DFT results

Ba5Ti2N6 (space group P-1) was studied in r2SCAN, where its electron Frohlich coupling equals 2.05, its electron polaron binding equals 94 meV, its electron polaron mass equals 1.6 m_e and its mean longitudinal polar phonon equals 45 meV.

Ti3TaC4 (space group Pm-3m) was studied in r2SCAN, where its mean on site force constant (Ti) equals 255 N/m, its mean on site force constant (Ta) equals 324 N/m and its mean on site force constant (C) equals 259 N/m.

Co3Cr4(PO4)6 (space group P-1) was studied in r²SCAN+U and HSE06, where its static permittivity equals 7.6.

Within r2SCAN, Mg3MoN4 (space group Pmn21) is found to have a band gap's slope at 300 K (by thermal expansion) of -0.04 meV/K, a band gap's zero point shift (by thermal expansion) of -21 meV and a band gap's shift at 300 K (by thermal expansion) of -26 meV.